At the transition-state theory on r2SCAN+rVV10 level, one adsorbed nickel atom at a step with a triangular microfacet (B type) on the (111) surface of iridium (remark: this method missed its lab check on barriers; the search for paths was incomplete; a saddle lies slightly off the traced path; the prefactor is assumed, and may be tenfold off) shows a push-out rate per path for descending the step at 25 °C of 0.00064 s⁻¹, a push-out rate per path for descending the step at 100 °C of 0.89 s⁻¹, a push-out rate per path for descending the step at 250 °C of 3400 s⁻¹ and a push-out rate per path for descending the step at 400 °C of 330000 s⁻¹.
According to transition-state theory on PBEsol, a single Sb adatom at a close-packed step of Rh(100) (remark: the same calculation in r2SCAN+rVV10 missed its lab check on barriers; the prefactor is assumed, and may be tenfold off) has a push-out rate per path for descending the step at 25 °C of 4.7e-14 s⁻¹, a push-out rate per path for descending the step at 100 °C of 7.1e-09 s⁻¹, a push-out rate per path for descending the step at 250 °C of 0.0057 s⁻¹ and a push-out rate per path for descending the step at 400 °C of 11 s⁻¹.
At the transition-state theory on r2SCAN+rVV10 with PBEsol's prefactor level, a single Ni adatom at a close-packed step of Nb(110) (remark: this method missed its lab check on barriers; the slab's magnetism may be an artefact; the prefactor is assumed, and may be tenfold off) shows a push-out rate per path for descending the step at 25 °C of 220000 s⁻¹, a push-out rate per path for descending the step at 100 °C of 5.3e+06 s⁻¹, a push-out rate per path for descending the step at 250 °C of 2e+08 s⁻¹ and a push-out rate per path for descending the step at 400 °C of 1.5e+09 s⁻¹.
According to transition-state theory on RPBE with PBEsol's prefactor, a single Ti adatom at an A step (with a square microfacet) of Pt(111) (remark: the same calculation in r2SCAN+rVV10 missed its lab check on barriers; the prefactor is assumed, and may be tenfold off) has a push-out rate per path for descending the step at 25 °C of 1.3e+11 s⁻¹.
According to transition-state theory on r2SCAN+rVV10, a single Mo adatom at a B step (with a triangular microfacet) of Ag(111) (remark: this method missed its lab check on barriers; the adatom is metastable, as it's lower once it enters or rearranges the surface; the prefactor is assumed, and may be tenfold off; only a scale, as the barrier is under 3 kT) has a push-out rate per path for descending the step at 250 °C of 8e+10 s⁻¹ and a push-out rate per path for descending the step at 400 °C of 1.4e+11 s⁻¹.
According to transition-state theory on r2SCAN+rVV10 with RPBE's prefactor, a single Ti adatom at an A step (with a square microfacet) of Co(0001) (remark: this method missed its lab check on barriers; the prefactor is assumed, and may be tenfold off) has a push-out rate per path for descending the step at 25 °C of 780000 s⁻¹, a push-out rate per path for descending the step at 100 °C of 1.6e+07 s⁻¹, a push-out rate per path for descending the step at 250 °C of 5e+08 s⁻¹ and a push-out rate per path for descending the step at 400 °C of 3.3e+09 s⁻¹.
At the transition-state theory on PBEsol level, a homoepitaxial Ru adatom at the A step of Ru(0001) (square microfacet, Mn in every third edge site) (remark: the same calculation in r2SCAN+rVV10 missed its lab check on barriers; the added element's arrangement is assumed; the prefactor is assumed, and may be tenfold off) shows a push-out rate per path for descending the step at 25 °C of 930000 s⁻¹, a push-out rate per path for descending the step at 100 °C of 1.9e+07 s⁻¹, a push-out rate per path for descending the step at 250 °C of 6.2e+08 s⁻¹ and a push-out rate per path for descending the step at 400 °C of 4.2e+09 s⁻¹.
At the transition-state theory on RPBE with PBEsol's prefactor level, one adsorbed tantalum atom at a step with a triangular microfacet (B type) on the (0001) surface of hafnium (remark: the same calculation in r2SCAN+rVV10 missed its lab check on barriers; the adatom is metastable, as it's lower once it enters or rearranges the surface; the prefactor is assumed, and may be tenfold off; only a scale, as the barrier is under 3 kT) shows a push-out rate per path for descending the step at 100 °C of 9.6e+10 s⁻¹, a push-out rate per path for descending the step at 250 °C of 2e+11 s⁻¹ and a push-out rate per path for descending the step at 400 °C of 3e+11 s⁻¹.
At the transition-state theory on PBEsol with r2SCAN+rVV10's prefactor level, Re/Re(0001), single adatom at a B-type step (remark: the same calculation in r2SCAN+rVV10 missed its lab check on barriers; the prefactor is assumed, and may be tenfold off) shows a push-out rate per path for descending the step at 25 °C of 0.33 s⁻¹, a push-out rate per path for descending the step at 100 °C of 130 s⁻¹, a push-out rate per path for descending the step at 250 °C of 110000 s⁻¹ and a push-out rate per path for descending the step at 400 °C of 4.8e+06 s⁻¹.
At the transition-state theory on PBEsol level, a single Hf adatom at a close-packed step of V(110) (remark: the same calculation in r2SCAN+rVV10 missed its lab check on barriers; the prefactor is assumed, and may be tenfold off) shows a push-out rate per path for descending the step at 25 °C of 1.5e+07 s⁻¹, a push-out rate per path for descending the step at 100 °C of 1.5e+08 s⁻¹, a push-out rate per path for descending the step at 250 °C of 2.1e+09 s⁻¹ and a push-out rate per path for descending the step at 400 °C of 8.7e+09 s⁻¹.
At the transition-state theory on r2SCAN+rVV10 level, one adsorbed tin atom at a step with a triangular microfacet (B type) on the (111) surface of copper (remark: this method missed its lab check on barriers; the prefactor is assumed, and may be tenfold off; only a scale, as the barrier is under 3 kT) shows a push-out rate per path for descending the step at 100 °C of 6.1e+10 s⁻¹, a push-out rate per path for descending the step at 250 °C of 1.4e+11 s⁻¹ and a push-out rate per path for descending the step at 400 °C of 2.2e+11 s⁻¹.